Calculated properties

With r²SCAN, we obtain for B2 HgLa (1 1 0) (d_slab = 8.3 Å) a WF of 3.22 eV.